compound; system; functional; remark; ⟨E⟩ − E_VBM of the lowest minority-spin Zr d conduction-band level [eV]; lowest minority-spin conduction-band Zr d level, bottom relative to E_VBM [eV]; top of the lowest zirconium d level, minority spin, in the conduction band, above the valence band edge [eV]; occupation of the lowest Zr d level in the conduction band in the minority-spin channel [%]; fraction on Zr of the lowest Zr d level in the minority-spin conduction band [%]
GaN (space group P63mc) doped with 2.7×10²¹ cm⁻³ Zr (6.25% of the Ga sublattice); periodically repeated neutral dopants, lattice constants fixed at the undoped r2SCAN values, no SOC; r2SCAN; "not checked against measurements; dopant states pin the Fermi level, so the carrier count is an estimate"; 4.25; 4.07; 4.33; 0.0; 65